DFT (PBEsol) run on Al6N2P3As (P3m1) finished: calculated band gap = 0.0 eV